DFT results

r2SCAN gives Gd2OSe2 in Pnma a distance between the nearest gadolinium and oxygen atoms of 2.26 Å and a distance between the nearest gadolinium and selenium atoms of 2.83 Å.
r2SCAN gives Au1 Rh1 V3 in I4mm, no. 107 a maximum spin moment within an atomic sphere of 0.76 μ_B.
r2SCAN predicts that Hf3 N1 Nb1 in Pm$\bar{3}$m, no. 221 has a theoretical energy gap including spin-orbit interaction of 0.00 eV.
r2SCAN gives Ba2 Co1 Zn4 in I4/mmm, no. 139 a plasma frequency of 1.86 eV, a r.m.s. Fermi speed of 3.04 ×10⁵ m/s, a ρ·λ of 44.6 ×10⁻¹⁶ Ω m², a smallest principal plasma frequency of 1.69 eV, a highest plasma frequency ω$_p$ in any direction of 2.17 eV and a ρλ product along the best axis of 36.0 ×10⁻¹⁶ Ω m².
r2SCAN+rVV10 predicts that the 121Sb Mössbauer resonance in Cl4 I1 Sb1 in P1, no. 1 has an antimony isomer shift referenced to InSb of -5.37 mm/s, a signed quadrupole coupling constant (QCC) of Sb of 11.55 mm/s, an electric field gradient V$_{zz}$ at Sb of -26.4 ×10²¹ V/m² and a quadrupole asymmetry parameter for antimony of 0.13.
HSE06 predicts that F5 Li1 Np1 in C2/c, no. 15 has a theoretical minimum direct energy gap of 4.15 eV.
r2SCAN+rVV10 shifted to the HSE06 gap predicts that C$_8$H$_7$N$_3$ in P2$_1$/c, no. 14 has a long-wavelength refractive index of 1.83, a high-frequency dielectric constant of 3.36, a real refractive index (589 nm) of 1.89, a Δn (long-wavelength limit) of 0.441, a 589 nm birefringence of 0.507 and a constringence of 20.
HSE06 gives As1 S1 Ti1 in Immm, no. 71 a theoretical energy gap of 0.00 eV.